Fe(OH)2 [No. 164]; r2SCAN+U+rVV10; ρ_calc 3.62 g/cm^3; decomposition energy ΔEd (compound minus competing phases) -21 meV atom⁻¹ [expt.: density 3.4 g/cm³ (hexagonal, 298 K)]
ZnMo2O4 [Fd-3m]; r2SCAN+U; largest atom-resolved magnetic moment 1.74 μB; saturation magnetization 0.00 T; E(lowest non-FM order) − E(FM) -226 meV per magnetic atom